Calculated properties

Q: What does LAK + Landauer transport give for interstitial F at the Σ7 (321)[-111] symmetric tilt grain boundary in CsCl-type RuAl (with 1.0 solute atoms per square nanometre) (remark: the same calculation in r2SCAN missed its lab check on pure metals' clean boundaries; may not be converged)?
A: The specific resistance added to the clean boundary's is -0.080 fΩ m², the specific resistance is 1.10 fΩ m², the mean electron reflection probability is 60.0 % and the Landauer conductance per area is 0.5451 ×10¹⁵ S/m².

Q: What does a mean-field microkinetic model on rev-vdW-DF2 (worse than guessing on published processes) give for rhodium deposition on rhodium (111) via thermal ALD half-cycles of Rh(acac)(1,5-cod) and N2O (doses: 10 Pa for 2 s then 100 Pa for 10 s, with 5 s purges, acac: acetylacetonate, cod: 1,5-cyclooctadiene) (remark: this model missed its lab check; the model has no sink for the precursor's carbon, so any that stays limits growth; self-limited growth)?
A: The net Rh growth per cycle (300 °C) is 1.7 atoms/nm² and the net Rh growth per cycle (400 °C) is 1.9 atoms/nm².